Ho (0001) grown on TbPO4 (100)
functional: r2SCAN+rVV10
remark: this method failed a lab check: work of separation
work of separation: 1.38 J/m^2

TiSe (10-10) grown on YPtSb (110)
functional: r2SCAN+rVV10
remark: this method failed a lab check: work of separation
work of separation: 1.44 J/m^2

CoSi (100) grown on CaHBr (001)
functional: r2SCAN+rVV10
remark: this method failed a lab check: work of separation
work of separation: 0.333 J/m^2

Ga2AsP (100) [zincblende (110)] grown on CdO (100)
functional: r2SCAN+rVV10
work of separation: 0.933 J/m^2
shortest nearest-neighbour distance across the interface: 1.92 angstrom
interfacial dipole: 1.28 eV

Im-3m Ta(110) on Cc Cu2SiS3(010)
functional: r2SCAN+rVV10
remark: this method failed a lab check: work of separation
work of separation: 3.07 J/m^2

Pm-3m TbZn(110) on P41212 MgAs4(101)
functional: r2SCAN+rVV10
remark: this method failed a lab check: work of separation
work of separation: 2.05 J/m^2

ZrN (100) grown on HfRu (100), lattice match 2
functional: r2SCAN+rVV10
work of separation: 3.17 J/m^2
shortest nearest-neighbour distance across the interface: 2.33 angstrom
contact potential difference Φ(ZrN) − Φ(HfRu): -1.84 eV

NaBr (110) grown on Cu2SiS3 (010), lattice match 2
functional: r2SCAN+rVV10
work of separation: 0.299 J/m^2
shortest nearest-neighbour distance across the interface: 2.39 angstrom
interfacial dipole: -1.81 eV

KPrO2 (10-14) grown on SrTe (100)
functional: r2SCAN+rVV10
work of separation: 0.481 J/m^2
shortest nearest-neighbour distance across the interface: 2.40 angstrom
interfacial dipole: -1.18 eV

Pm-3m ErMg(111) on P63/m AcCl3(10-10)
functional: r2SCAN+rVV10
remark: this method failed a lab check: work of separation
work of separation: 0.595 J/m^2

Ag(111) on Sn-ended CaSnO3(010) (orthorhombic perovskite structure)
functional: r2SCAN+rVV10
remark: this method failed a lab check: a work of adhesion's change between two substrates
work of separation: 1.23 J/m^2
work of adhesion (capped at twice the metal surface energy): 1.23 J/m^2
contact angle (CA): 90.4 degrees

CsCuO (110) grown on BaMg2As2 (0001)
functional: r2SCAN+rVV10
work of separation: 0.494 J/m^2
shortest nearest-neighbour distance across the interface: 1.98 angstrom
interfacial dipole: -2.53 eV

R-3 CaSnO3(01-12) on I-42d CdGeAs2(100)
functional: r2SCAN+rVV10
work of separation: 1.10 J/m^2
shortest nearest-neighbour distance across the interface: 1.87 angstrom
interfacial dipole: -0.882 eV

P-3m1 TiSe2(0001) on Pnma LaYO3(110)
functional: r2SCAN+rVV10
remark: this method failed a lab check: work of separation
work of separation: 0.362 J/m^2

ZrSi2 (010) grown on Ti2AlN (0001)
functional: r2SCAN+rVV10
work of separation: 5.44 J/m^2
shortest nearest-neighbour distance across the interface: 2.58 angstrom
contact potential difference Φ(ZrSi2) − Φ(Ti2AlN): 0.512 eV

PrMg (100) grown on Rh (100), lattice match 3
functional: r2SCAN+rVV10
work of separation: 4.15 J/m^2
shortest nearest-neighbour distance across the interface: 2.86 angstrom
contact potential difference Φ(PrMg) − Φ(Rh): -2.52 eV

Ta2Se3 (10-1) grown on Ca (111)
functional: r2SCAN+rVV10
work of separation: 1.42 J/m^2
shortest nearest-neighbour distance across the interface: 2.75 angstrom
contact potential difference Φ(Ta2Se3) − Φ(Ca): 1.48 eV

PdCu3 (110) grown on TiSi (110)
functional: r2SCAN+rVV10
work of separation: 3.57 J/m^2
shortest nearest-neighbour distance across the interface: 2.36 angstrom
contact potential difference Φ(PdCu3) − Φ(TiSi): 0.292 eV

Si (111) grown on InBr (010)
functional: r2SCAN+rVV10
work of separation: 0.970 J/m^2
shortest nearest-neighbour distance across the interface: 2.56 angstrom
interfacial dipole: 0.701 eV

ZnCN2 (110) grown on MgSe (100)
functional: r2SCAN+rVV10
work of separation: 0.532 J/m^2
shortest nearest-neighbour distance across the interface: 2.18 angstrom
interfacial dipole: 0.560 eV

CdF2 (111) grown on AgAlS2 (110)
functional: r2SCAN+rVV10
work of separation: 0.874 J/m^2
shortest nearest-neighbour distance across the interface: 1.71 angstrom
interfacial dipole: -0.597 eV

Cmcm YGe3(001) on R-3m RbTmO2(0001)
functional: r2SCAN+rVV10
remark: this method failed a lab check: work of separation
work of separation: 0.321 J/m^2

Al (111) grown on trigonal SiO2 (01-11)
functional: r2SCAN+rVV10
remark: this method failed a lab check: work of separation
work of separation: 1.04 J/m^2

Nb(110) on Al-ended LiAlO2(101) (γ-LiAlO2 structure)
functional: r2SCAN+rVV10
remark: this method failed a lab check: a work of adhesion's change between two substrates
work of separation: 2.09 J/m^2
work of adhesion (capped at twice the metal surface energy): 2.09 J/m^2
contact angle (CA): 98.9 degrees

TaMoN (001) grown on Au (100), lattice match 2
functional: r2SCAN+rVV10
work of separation: 1.89 J/m^2
shortest nearest-neighbour distance across the interface: 2.57 angstrom
contact potential difference Φ(TaMoN) − Φ(Au): -2.42 eV

LaGa2 (10-12) grown on AgAlSe2 (101)
functional: r2SCAN+rVV10
remark: this method failed a lab check: work of separation
work of separation: 1.75 J/m^2

Ccce AuSn4(010) on Fm-3m Mg2Ge(110)
functional: r2SCAN+rVV10
remark: this method failed a lab check: work of separation
work of separation: 0.939 J/m^2

Zr (0001) grown on trigonal La2O3 (0001)
functional: r2SCAN+rVV10
remark: this method failed a lab check: work of separation
work of separation: 1.65 J/m^2

Pt2Si3 (0001) grown on monoclinic MoO2 (10-1)
functional: r2SCAN+rVV10
work of separation: 2.27 J/m^2
shortest nearest-neighbour distance across the interface: 1.66 angstrom
contact potential difference Φ(Pt2Si3) − Φ(MoO2): -0.497 eV

TiAl (101) bonded to orthorhombic perovskite-structured YAlO3 (100)
functional: r2SCAN+rVV10
remark: this method failed a lab check: a work of adhesion's change between two substrates
work of separation: 1.95 J/m^2
work of adhesion (capped at twice the metal surface energy): 1.95 J/m^2
contact angle (CA): 92.8 degrees

rhombohedral GeTe (11-20) grown on NbFeSb (110), lattice match 2
functional: r2SCAN+rVV10
work of separation: 1.88 J/m^2
shortest nearest-neighbour distance across the interface: 2.39 angstrom
interfacial dipole: 0.619 eV

Pd (111) bonded to β-NaFeO2-structured LiGaO2 (010)
functional: r2SCAN+rVV10
remark: this method failed a lab check: a work of adhesion's change between two substrates
work of separation: 1.35 J/m^2
work of adhesion (capped at twice the metal surface energy): 1.35 J/m^2
contact angle (CA): 107 degrees